Simulation summary

Be4SSe3 (P-43m, #215) by DFT (LDA) => computed E_g 2.33 eV